Computed values

Q: What does DFT (LDA) give for rhombohedral As<sub>10</sub>Te<sub>3</sub> in R-3m (pressurized to 1.5 GPa)?
A: The density of states within about 0.4 eV of the Fermi level is 0.184 states/eV per atom.

Q: What does GFN1-xTB (tight binding) give for Sn2Si5C6Ge in R3m (at 7.5 GPa)?
A: The density of states within about 0.4 eV of the Fermi level is 0.077 states/eV per atom.

Task: estimate the DFT (r2SCAN) result for rhombohedral Ni<sub>5</sub>PdSe<sub>2</sub>Te<sub>6</sub> in R3m (under biaxial strain of +1% in the (0001) plane).
Answer: density of states within about 0.4 eV of the Fermi level 0.596 states/eV per atom, energy relative to the unstrained cell 1.387 meV/atom and mean in-plane stress, positive in tension 1.160 GPa

Q: What does DFT (r2SCAN) give for rhombohedral intermetallic Co<sub>2</sub>AgAl<sub>4</sub> in R-3m (NM calculation)?
A: The density of states within about 0.4 eV of the Fermi level is 0.645 states/eV per atom.

Q: What does DFT-PBEsol give for TaW3Si8 in C2/m?
A: The density of states within about 0.4 eV of the Fermi level is 0.214 states/eV per atom.

Task: estimate the DFT-PBEsol result for trigonal intermetallic TiWAl<sub>10</sub> in P312.
Answer: density of states within about 0.4 eV of the Fermi level 0.500 states/eV per atom and spin polarisation near the Fermi level -4.47 %

Q: What does DFT (r2SCAN) give for monoclinic intermetallic MoW<sub>5</sub>Ir<sub>4</sub>Ni<sub>2</sub> in Cm (under biaxial strain of -2.4% in the (001) plane)?
A: The density of states within about 0.4 eV of the Fermi level is 0.680 states/eV per atom and the mean in-plane stress, positive in tension is -12.14 GPa.

Task: estimate the mBEEF result for orthorhombic C<sub>7</sub>GeSi<sub>4</sub> in Amm2.
Answer: density of states within about 0.4 eV of the Fermi level 0.195 states/eV per atom

Task: estimate the DFT-PBEsol result for trigonal intermetallic Co<sub>3</sub>Pt<sub>4</sub>Cu<sub>5</sub> in P3m1 (constrained to the Co<sub>3</sub>Ag<sub>4</sub>Cu<sub>5</sub> lattice).
Answer: density of states within about 0.4 eV of the Fermi level 0.771 states/eV per atom, spin polarisation near the Fermi level -33.89 %, shear modulus (Hill average) 70.21 GPa, Young's modulus (Hill average) 187.2 GPa, elastic constant C11 347.6 GPa and elastic constant C12 144.4 GPa

Q: What does rMS-RPBEl give for trigonal C<sub>5</sub>MoSi<sub>2</sub>Ta<sub>2</sub> in P3m1 (ordered P3m1 structure with 36% unlike-atom pairs)?
A: The density of states within about 0.4 eV of the Fermi level is 0.397 states/eV per atom.

Task: estimate the rMS-RPBEl result for orthorhombic intermetallic HfScRu in Pmmm (+1.5% uniaxial strain parallel to [010]).
Answer: density of states within about 0.4 eV of the Fermi level 0.787 states/eV per atom

Task: estimate the DFT-PBEsol result for Ni6Cu5Al in Immm (+1% uniaxial strain along [010]).
Answer: density of states within about 0.4 eV of the Fermi level 1.095 states/eV per atom, energy relative to the unstrained cell 0.242 meV/atom and uniaxial stress, positive in tension 0.747 GPa